Calculated properties

optB88-vdW run on cubic Be2 Co1 Mn1 (space group No. 225) finished: net spin moment = 0.73 μB per atom
r2SCAN run on tetragonal Cr1 Mo2 (space group No. 139) (remark: doubtful: it includes the strain energy of another functional's geometry) finished: E_form = 0.17 eV/atom
r2SCAN run on rhombohedral N1 P1 Ti2 (space group No. 166) (remark: doubtful: the average over energy may be far from the value at the Fermi level itself, and can even change the other way) finished: electronic density of states near the Fermi level (within about 0.4 eV) = 0.420 states/eV per atom
r²SCAN+SOC run on AgCuAl2 (space group P-6m2), (11-20) surface, 4.3 Å film (remark: doubtful: it includes the strain energy of another functional's geometry) finished: surface energy per unit area = 1.21 J/m2
r2SCAN run on orthorhombic Nb1 Te4 W1 (space group No. 31) finished: calculated VBM–CBM gap = 0.00 eV
r2SCAN run on rhombohedral Br1 Cs4 P1 (space group No. 166), (11-20) surface plane, 15.6 Å thin film finished: ionization potential (IP) = 1.78 eV
rev-vdW-DF2 run on CuSnS2 (space group P4mm), sheet, 1 layer (remark: doubtful) finished: cleavage energy E_cl = 0.53 J/m2
rev-vdW-DF2 run on trigonal ordered Hf₀.₅Zr₀.₅SSe (space group No. 164), vanadium incorporated on the hafnium sublattice, 1/4 substitution (remark: doubtful: the moment doesn't fit the electron count, so bands are partly filled on this k-mesh) finished: net magnetic moment of the simulation cell (spin only) = 1.233 μB, largest atomic spin magnetic moment = 1.308 μB
PBE run on monoclinic F3 Mg1 N3 Pd3 (space group No. 6) finished: average nearest-neighbor distance for palladium atoms = 1.910 Å
PBE run on tetragonal Cu2 F1 N1 (space group No. 115), neutral copper vacancy, 32-atom cell, chemical potentials of the pure elements finished: energy of formation = 1.10 eV
TPSS run on tetragonal In1 Li1 O2 (space group No. 141), (110) surface plane, 9.2 Å thin film finished: electron affinity (EA) = 3.62 eV
PBEsol run on GaAlO3 (space group Cm) finished: E_form = -2.53 eV/atom
PBE run on tetragonal Cu1 La1 O1 Se1 (space group No. 129), (100) surface plane, 8.0 Å thin film (remark: doubtful: it includes the strain energy of another functional's geometry) finished: surface energy per unit area = 0.65 J/m2
PBE run on HfTi4N5 (space group I4/m), (001) surface, 4.3 Å film finished: surface energy per unit area = 1.34 J/m2
Stillinger-Weber (force field) run on monoclinic ordered Cd₀.₂₅Hg₀.₂₅Zn₀.₅S (space group No. 8) finished: lowest q = 0 optical phonon frequency ν_opt (minus sign if imaginary) = 74.52 cm-1
PBEsol run on Al1 Ga10 In1 Se2 Te10, two-dimensional crystal (remark: doubtful) finished: ionization potential (IP) = 5.27 eV
PBE run on monoclinic Al2 Ga2 O8 Si1 (space group No. 12), (001) surface plane, 15.0 Å thin film finished: ionization potential (IP) = 6.63 eV
PBE run on orthorhombic ordered YTa₀.₅Nb₀.₅O₄ (space group No. 71) finished: mass per unit volume = 5.967 g cm⁻³, average nearest-neighbor distance ⟨d_NN⟩ = 2.031 Å, length of lattice vector a = 6.476 Å, unit-cell edge length b = 6.942 Å, lattice parameter c = 7.177 Å, average distance from Ta to its 6 nearest neighbors = 2.027 Å
HSE06 run on trigonal Bi1 Br9 Cs3 Sb1 (space group No. 156) finished: calculated VBM–CBM gap = 2.98 eV
PET-MAD-S 1.6+D3(BJ) (machine-learned potential) run on orthorhombic ordered W₀.₅Mo₀.₅Se₁.₅Te₀.₅ (space group No. 26), two-dimensional crystal, 1L finished: E_form = -0.46 eV/atom
PBEsol run on SrSi2 (space group P4132), neutral Sr vacancy, 24-atom cell, Sr-rich finished: energy of formation = 2.78 eV
PBE run on filled skutterudite LaFe₄P₁₂, manganese incorporated on the iron sublattice, 25% Mn substitution finished: electronic density of states near the Fermi level (within about 0.4 eV) = 0.323 states/eV per atom, spin polarization near the Fermi level = -58.57 %, net magnetic moment of the simulation cell (spin only) = 1.867 μB, largest atomic spin magnetic moment = 1.693 μB
PBE+D4 run on trigonal ordered In₀.₂₅Ga₀.₇₅Te₀.₅S₀.₅ (space group No. 156) finished: calculated HOMO-LUMO gap = 0.168 eV
PBE+D4 run on cubic ordered BeSe₀.₂₅S₀.₇₅ (space group No. 215) (remark: doubtful: it includes the strain energy of another functional's geometry) finished: alloy formation enthalpy from the F-43m parent compounds BeSe and BeS = 12.09 meV atom⁻¹